DFT results

Crystal & Functional & Remark & Unrelaxed work of separation [J/m²] & Work function of the contact [eV] & Change of vacuum level on adding the sheet [eV] \\
\hline
monolayer WSe2 on Sc(10-10) & r2SCAN+rVV10 & the sheet didn't stay whole & 2.35 & 3.68 & 0.624 \\